Simulation summary

crystal	case	functional	remark	result
CaBe2Ge2-type LaIr2Si2	geometry optimized at the r²SCAN level	PBEsol + Boltzmann transport with a constant mean free path	not checked against measurements	transverse orbital magnetoresistance Δρ/ρ at Bλ = 100 T nm (averaged over three axes) 0.62 %; transverse orbital magnetoresistance Δρ/ρ at Bλ = 1000 T nm (averaged over three axes) 23 %; longitudinal orbital MR (three-axis average, field × mean free path = 100 T nm) 0.22 %; longitudinal orbital MR (three-axis average, field × mean free path = 1000 T nm) 4.4 %
one K atom on free-standing graphene with a six-atom hole (one ring) whose 6 rim atoms are replaced by O	-	r2SCAN+rVV10	this method missed its lab check	−ΔE_ads at the most stable site, relative to the free atom 2.48 eV; energy relative to bulk K at its deepest site -1.56 eV; ΔE at the most stable site, relative to an adatom on the defect-free sheet -1.03 eV
B3-type GaN with Sb at 8.33% cation-site occupancy	cell and ions relaxed to zero stress, single Ga44Sb4N48 SQS cell	r2SCAN+rVV10	-	mean qB(Ga) 1.65 e; mean qB(Sb) 1.52 e; mean qB(N) -1.64 e
the gas-phase reaction W2O2F8 → 2 WOF4	-	ωB97M(2)//PBE0-D3(BJ)	not checked against measurements	ΔH_diss(298 K) 70.3 kJ/mol